crystal	symmetry	theory	a [Å]	length of lattice vector c [Å]	mass per unit volume [g/cm^3]	⟨dNN⟩ [Å]	minimum distance between any two atoms [Å]
YCu3P2	P-3m1	DFT-r2SCAN	3.953	6.599	6.349	2.456	2.343